crystal	symmetry	system	functional	remark	result
LaPtGeSi	P2$_{1}$/m	point defect $\mathrm{Pb_{Ge}}$, substitution level 1/8	HSE	-	energy of substitution 0.97 eV
CuAlGe (1 1 0) surface	F-43m	10.1 Å slab	r²SCAN	-	work function 4.68 eV
rock-salt lead selenide	Fm-3m	point defect $\mathrm{Te_{Pb}}$, substitution level 1/16	r2SCAN+rVV10	doubtful	energy of substitution 2.29 eV
MgScInS4	Imma	Cl substituting for S (next to 1 In, 1 Mg and 2 Sc), 1 in 16	BLYP	doubtful: it includes the strain energy of another functional's geometry	energy of substitution -0.24 eV
Ca$_{2}$LaInSe$_{2}$S$_{2}$	P2/m	-	MS1	doubtful: the gap is so narrow that the bands may be inverted	direction-averaged hole mass m$_{h}$ (harmonic mean) 0.480 m_e
Na$_{2}$TlPO$_{4}$ (1 0 0) surface	I-42m	8.4 Å slab	r²SCAN	-	theoretical energy gap 2.54 eV
TaNbNi$_{4}$Cu$_{2}$	Pmm2	-	r²SCAN	-	ρ$_{calc}$ 10.66 g/cc; ⟨d$_{NN}$⟩ 2.498 Å; average distance d$_{avg}$ from Nb to the 12 nearest atoms 2.607 Å; average distance d$_{avg}$ from Ta to the 12 nearest atoms 2.605 Å
KBa$_{2}$O$_{6}$I	R-3	neutral point defect $\mathrm{F_{i}}$, 30 atoms per supercell	r2SCAN+rVV10	-	theoretical largest eigenvalue gap in the neighborhood of the Fermi level 1.815 eV; theoretical occupied-unoccupied gap 1.260 eV